Calculated properties

At the r2SCAN meta-GGA level, orthorhombic dimolybdenum carbide shows a root-mean-square displacement of Mo along one axis at 0 K of 0.032 angstrom and a root-mean-square displacement of C along one axis at 0 K of 0.051 angstrom. According to r2SCAN meta-GGA, Li3Sc(BO3)2 [P21/c] has a vibrational Helmholtz energy A_vib at 50 K of 96 meV/atom, a vibrational Helmholtz energy A_vib at 100 K of 95 meV/atom, a vibrational Helmholtz energy A_vib at 200 K of 90 meV/atom, a vibrational Helmholtz energy A_vib at 298 K of 79 meV/atom, a vibrational Helmholtz energy A_vib at 600 K of 14 meV/atom and a vibrational Helmholtz energy A_vib at 1000 K of -123 meV/atom.